r²SCAN predicts that the Nb_Ta defect in TaIrCoAl (P4mm, No. 99) (1-in-8 replacement) has a lattice constant a of 2.852 Å, a lattice constant c of 6.709 Å, a mean distance from the doped site to its 12 nearest neighbours of 2.767 Å and a change in volume per atom of 0.024 %.
r²SCAN predicts that Au5Cu3 (P4/mmm, No. 123) has a density of states within about 0.4 eV of the Fermi level of 0.284 states/eV per atom.
r²SCAN gives the neutral Vac_C defect (site 3 of 4) in Zr3Ta5C8 (C2/m, No. 12) (48-atom cell, chemical potentials of the pure elements) a defect formation energy of 0.7 eV.
PBEsol+DMFT gives In substituting for Pd (site 1 of 5) in CrPd14Ag (P4/mmm) (1 in 28) a largest lasting moment of a d shell in the paramagnet of 4.334 μB and a largest instantaneous moment of a d shell of 4.423 μB.